Calculated properties

r²SCAN+rVV10 run on Ca-doped wurtzite ZnO with Ca on 25% of cation sites, (0001) thin film under +3% biaxial strain, one quasirandom Zn36Ca12O48 supercell, monodomain state (remark: not checked against measurements) finished: piezoelectric constant e33 = 2.09 C m⁻², piezoelectric constant e31 = -0.43 C m⁻², piezoelectric constant e15 = -0.30 C m⁻², effective piezoelectric stress coefficient e31,f of a clamped film = -2.13 C m⁻²
DFT-LDA run on wurtzite GaN with 12.5% Zn and 12.5% Ge on the cation sublattice, fully relaxed, single Ga36Zn6Ge6N48 SQS, single domain (remark: not checked against measurements) finished: piezoelectric constant e33 = 0.76 C m⁻², piezoelectric constant e31 = -0.46 C m⁻², piezoelectric constant e15 = -0.31 C m⁻², effective piezoelectric stress coefficient e31,f of a clamped film = -0.65 C m⁻²
GGA-PBEsol run on polar orthorhombic ZrO2 (space group 29) with cation-site Tm at 6.25% and compensating O vacancies on 1.56% of the O sublattice, unstressed, one Zr30Tm2O63 special quasi-random structure, single-domain, long axis labelled 1, positive 3 along the polarization relative to the fluorite parent phase (remark: not checked against measurements) finished: piezoelectric constant e33 = -1.36 C m⁻², piezoelectric constant e31 = -1.14 C m⁻², piezoelectric constant e32 = -1.63 C m⁻², piezoelectric constant e15 = -0.18 C m⁻², piezoelectric constant e24 = 0.76 C m⁻²
r²SCAN+rVV10 run on polar orthorhombic Hf0.5Zr0.5O2 (space group 29) with cation-site Tm at 12.5% and compensating O vacancies on 3.12% of the O sublattice, unstressed, one Hf14Zr14Tm4O62 special quasi-random structure, single-domain, long axis labelled 1, positive 3 along the polarization relative to the fluorite parent phase (remark: not checked against measurements; functionals disagree widely) finished: piezoelectric constant e33 = -0.69 C m⁻²
DFT-LDA run on polar orthorhombic HfO2 (space group 29) with cation-site Sc at 12.5% and compensating O vacancies on 3.12% of the O sublattice, biaxially strained (0%) (001) film, one Hf28Sc4O62 special quasi-random supercell, monodomain state, direction 1 the long axis and direction 3 the polar axis, with P measured from fluorite (remark: not checked against measurements) finished: piezoelectric constant e33 = -0.95 C m⁻², piezoelectric constant e31 = -0.38 C m⁻², piezoelectric constant e32 = -0.94 C m⁻², piezoelectric constant e15 = 0.06 C m⁻², piezoelectric constant e24 = 0.66 C m⁻²
r²SCAN run on Cd-doped wurtzite ZnO with Cd on 8.33% of cation sites, (0001) thin film under 0% biaxial strain, one quasirandom Zn44Cd4O48 supercell, monodomain state (remark: not checked against measurements) finished: piezoelectric constant e33 = 1.30 C m⁻², piezoelectric constant e31 = -0.64 C m⁻², piezoelectric constant e15 = -0.50 C m⁻², effective piezoelectric stress coefficient e31,f of a clamped film = -1.34 C m⁻²
r²SCAN+rVV10 run on polar o-HfO2 co-doped with cation-site Gd (12.5%) and anion-site F (6.25%), unstressed, one Hf28Gd4O60F4 special quasi-random structure, single-domain, long axis labelled 1, positive 3 along the polarization relative to the fluorite parent phase (remark: not checked against measurements) finished: piezoelectric constant e33 = -1.24 C m⁻², piezoelectric constant e31 = -1.10 C m⁻², piezoelectric constant e32 = -1.16 C m⁻², piezoelectric constant e15 = -0.14 C m⁻², piezoelectric constant e24 = 0.65 C m⁻²
GGA-PBEsol run on polar orthorhombic (Pca21) ZrO2 with N on 3.12% of the anion sites and Cl on 3.12% of the anion sites, zero external stress, Zr32O60N2Cl2 periodic cell, one domain, index 1 for the long axis and 3 for the polar axis, pointing along P relative to fluorite (remark: not checked against measurements) finished: piezoelectric constant e33 = -1.48 C m⁻², piezoelectric constant e31 = -1.60 C m⁻², piezoelectric constant e32 = -1.82 C m⁻², piezoelectric constant e15 = -0.30 C m⁻², piezoelectric constant e24 = 0.67 C m⁻²
GGA-PBEsol run on wurtzite ZnO with 16.7% Na and 16.7% B on the cation sublattice, fully relaxed, single Zn32Na8B8O48 SQS, single domain (remark: not checked against measurements) finished: piezoelectric constant e33 = 1.09 C m⁻², piezoelectric constant e31 = -0.34 C m⁻², piezoelectric constant e15 = -0.34 C m⁻², effective piezoelectric stress coefficient e31,f of a clamped film = -0.84 C m⁻²
DFT-LDA run on polar orthorhombic (Pca21) HfO2 with Sc on 12.5% of the cation sites and W on 6.25% of the cation sites, stress-free, one quasi-random Hf26Sc4W2O64 cell, single domain, axis 1 the long one and 3 along the polarization as counted from fluorite (remark: not checked against measurements) finished: piezoelectric constant e33 = -1.60 C m⁻², piezoelectric constant e31 = -1.74 C m⁻², piezoelectric constant e32 = -1.55 C m⁻², piezoelectric constant e15 = -0.27 C m⁻², piezoelectric constant e24 = 0.67 C m⁻²
GGA-PBEsol run on Mg- and W-codoped o-ZrO2 (Pca2₁), Mg at 6.25% and W at 6.25% of the cation sublattice, unstressed, one Zr28Mg2W2O64 special quasi-random structure, single-domain, long axis labelled 1, positive 3 along the polarization relative to the fluorite parent phase (remark: not checked against measurements) finished: piezoelectric constant e33 = -1.65 C m⁻², piezoelectric constant e31 = -2.09 C m⁻², piezoelectric constant e32 = -1.80 C m⁻², piezoelectric constant e15 = -0.32 C m⁻², piezoelectric constant e24 = 0.78 C m⁻²
HSE run on Mn-doped wurtzite ZnO with Mn on 33.3% of cation sites, fully relaxed, single Zn32Mn16O48 SQS, single domain (remark: not checked against measurements; an electronic state is unsure) finished: piezoelectric constant e33 = 1.20 C m⁻², piezoelectric constant e31 = -0.56 C m⁻², piezoelectric constant e15 = -0.42 C m⁻², effective piezoelectric stress coefficient e31,f of a clamped film = -1.22 C m⁻²
GGA-PBEsol run on Si- and Ti-codoped o-HfO2 (Pca2₁), Si at 6.25% and Ti at 6.25% of the cation sublattice, unstressed, one Hf28Si2Ti2O64 special quasi-random structure, single-domain, long axis labelled 1, positive 3 along the polarization relative to the fluorite parent phase (remark: not checked against measurements; the polar phase is strongly distorted) finished: piezoelectric constant e33 = -2.13 C m⁻², piezoelectric constant e31 = -2.44 C m⁻², piezoelectric constant e32 = -1.03 C m⁻², piezoelectric constant e15 = -0.39 C m⁻², piezoelectric constant e24 = 0.81 C m⁻²
r²SCAN+rVV10 run on polar orthorhombic ZrO2 (space group 29) with cation-site Sc at 12.5% and compensating O vacancies on 3.12% of the O sublattice, biaxially strained (-2%) (001) film, one Zr28Sc4O62 special quasi-random supercell, monodomain state, direction 1 the long axis and direction 3 the polar axis, with P measured from fluorite (remark: not checked against measurements; the polar phase is strongly distorted) finished: piezoelectric constant e33 = 2.06 C m⁻², piezoelectric constant e31 = 4.15 C m⁻², piezoelectric constant e32 = -2.46 C m⁻², piezoelectric constant e15 = 0.52 C m⁻², piezoelectric constant e24 = 1.26 C m⁻²
r²SCAN run on polar orthorhombic (Pca21) HfO2 with C on 1.56% of the anion sites and compensating vacancies on 1.56% of the O sites, stress-free, Hf32CO62 cell, single domain, axis 1 the long one and 3 along the polarization as counted from fluorite (remark: not checked against measurements) finished: piezoelectric constant e33 = -0.98 C m⁻², piezoelectric constant e31 = -1.67 C m⁻², piezoelectric constant e32 = -1.24 C m⁻², piezoelectric constant e15 = -0.22 C m⁻², piezoelectric constant e24 = 0.70 C m⁻²
GGA-PBEsol run on polar orthorhombic (Pca21) HfO2 with Y on 6.25% of the cation sites and Mo on 3.12% of the cation sites, stress-free, one quasi-random Hf29Y2MoO64 cell, single domain, axis 1 the long one and 3 along the polarization as counted from fluorite (remark: not checked against measurements) finished: piezoelectric constant e33 = -1.43 C m⁻², piezoelectric constant e31 = -1.84 C m⁻², piezoelectric constant e32 = -1.55 C m⁻², piezoelectric constant e15 = -0.25 C m⁻², piezoelectric constant e24 = 0.72 C m⁻²
HSE run on wurtzite GaN with Li on 8.33% of the cation sites and Zr on 16.7% of the cation sites, stress-free, one quasi-random Ga36Zr8Li4N48 cell, single domain (remark: not checked against measurements) finished: piezoelectric constant e33 = 1.68 C m⁻², piezoelectric constant e31 = -0.39 C m⁻², piezoelectric constant e15 = -0.28 C m⁻², effective piezoelectric stress coefficient e31,f of a clamped film = -1.09 C m⁻²
HSE run on wurtzite AlN with Fe on 8.33% of the cation sites, stress-free, one quasi-random Al44Fe4N48 cell, single domain (remark: not checked against measurements) finished: piezoelectric constant e33 = 1.47 C m⁻², piezoelectric constant e31 = -0.58 C m⁻², piezoelectric constant e15 = -0.29 C m⁻², effective piezoelectric stress coefficient e31,f of a clamped film = -1.03 C m⁻²
DFT-LDA run on cation-deficient wurtzite Zn0.67Mg0.33O with 4.17% of cation sites vacant to compensate Sc on 8.33% of cation sites, fully relaxed, single Zn26Mg16Sc4O48 SQS, single domain (remark: not checked against measurements; functionals disagree widely) finished: piezoelectric constant e33 = 2.33 C m⁻²
GGA-PBEsol run on Be-doped wurtzite Zn0.67Mg0.33O with Be on 4.17% of cation sites, fully relaxed, single Zn30Mg16Be2O48 SQS, single domain (remark: not checked against measurements) finished: piezoelectric constant e33 = 1.37 C m⁻², piezoelectric constant e31 = -0.63 C m⁻², piezoelectric constant e15 = -0.46 C m⁻², effective piezoelectric stress coefficient e31,f of a clamped film = -1.36 C m⁻²
DFT-LDA run on polar o-Hf0.5Zr0.5O2 co-doped with cation-site Gd (12.5%) and anion-site F (6.25%), unstressed, one Hf14Zr14Gd4O60F4 special quasi-random structure, single-domain, long axis labelled 1, positive 3 along the polarization relative to the fluorite parent phase (remark: not checked against measurements) finished: piezoelectric constant e33 = -1.48 C m⁻², piezoelectric constant e31 = -0.94 C m⁻², piezoelectric constant e32 = -1.29 C m⁻², piezoelectric constant e15 = -0.09 C m⁻², piezoelectric constant e24 = 0.70 C m⁻²
GGA-PBEsol run on Ca- and Ta-codoped o-ZrO2 (Pca2₁), Ca at 6.25% and Ta at 12.5% of the cation sublattice, unstressed, one Zr26Ta4Ca2O64 special quasi-random structure, single-domain, long axis labelled 1, positive 3 along the polarization relative to the fluorite parent phase (remark: not checked against measurements) finished: piezoelectric constant e33 = -1.30 C m⁻², piezoelectric constant e31 = -1.57 C m⁻², piezoelectric constant e32 = -1.66 C m⁻², piezoelectric constant e15 = -0.14 C m⁻², piezoelectric constant e24 = 1.02 C m⁻²
GGA-PBEsol run on S-substituted polar orthorhombic HfO2 (Pca2_1) with S on 6.25% of the anion sites, zero external stress, Hf32O60S4 periodic cell, one domain, index 1 for the long axis and 3 for the polar axis, pointing along P relative to fluorite (remark: not checked against measurements) finished: piezoelectric constant e33 = -1.68 C m⁻², piezoelectric constant e31 = -1.11 C m⁻², piezoelectric constant e32 = -1.68 C m⁻², piezoelectric constant e15 = -0.26 C m⁻², piezoelectric constant e24 = 0.54 C m⁻²
DFT-LDA run on polar orthorhombic (Pca21) HfO2 with Lu on 6.25% of the cation sites and compensating vacancies on 1.56% of the O sites, (111) film at 0% biaxial strain, one quasi-random Hf30Lu2O63 cell, single domain, axis 1 the long one and 3 along the polarization as counted from fluorite (remark: not checked against measurements) finished: piezoelectric constant e33 = -1.28 C m⁻², piezoelectric constant e31 = -1.02 C m⁻², piezoelectric constant e32 = -1.25 C m⁻², piezoelectric constant e15 = -0.10 C m⁻², piezoelectric constant e24 = 0.70 C m⁻²
DFT-LDA run on polar orthorhombic Hf0.5Zr0.5O2 (space group 29) with cation-site K at 6.25% and compensating O vacancies on 4.69% of the O sublattice, unstressed, one Hf15Zr15K2O61 special quasi-random structure, single-domain, long axis labelled 1, positive 3 along the polarization relative to the fluorite parent phase (remark: not checked against measurements; a more distorted form of the stress-free polar phase is lower) finished: piezoelectric constant e33 = -1.39 C m⁻², piezoelectric constant e31 = -0.94 C m⁻², piezoelectric constant e32 = -1.64 C m⁻², piezoelectric constant e15 = -0.12 C m⁻², piezoelectric constant e24 = 0.49 C m⁻²